## MgGeO2 [P3m1, No. 156]
r2SCAN results
remark: doubtful
mh* (harmonic average over directions): 4.133 m₀

## WMo2S6 [P3m1]
PBE+D3(BJ) results
mh* (harmonic average over directions): 0.673 m₀

## In3Se2S [Cm, No. 8]
PBE+D3(BJ) results
mh* (harmonic average over directions): 0.153 m₀

## ScGa2Al3N6 [P3m1, No. 156]
PBE results
mh* (harmonic average over directions): 0.612 m₀